- Bi₂O₂Te (bismuth oxytelluride), (101) surface slab, ≈8-Å-thick layer, indices in the ordered crystal's lattice basis: PBEsol+D3(BJ) computed bandgap energy 0.95 eV
- Ag₂LiCl₂Br (space group #156): HSE06 computed bandgap energy 3.10 eV
- InGa₃As₄ (space group #215): r2SCAN computed bandgap energy 0.54 eV; vs expt.: In0.25Ga0.75As (alloy, F-43m): band gap = 1.18 eV (film, strained on GaAs, optical measurement)
- schiavinatoite (BNbO₄): PBE computed bandgap energy 2.63 eV